DFT results

With r²SCAN+U, we obtain for CoPO4 in P3121 a calculated density of 3.15 g cm⁻³ and an energy relative to the most stable decomposition products of 63 meV atom⁻¹.